Simulation summary

fluorite AmO2, neutral vacant O site, 24-atom cell; mBEEF; net magnetic moment of the simulation cell (spin only) 42 Bohr magnetons; largest atomic spin magnetic moment 5.608 Bohr magnetons
VFe2Pt2, (001) film, about 8 Å thick ({110} on the underlying tetragonal axes), with Ir for the outermost Pt; DFT (LDA) (remark: doubtful); work function Φ 4.9 eV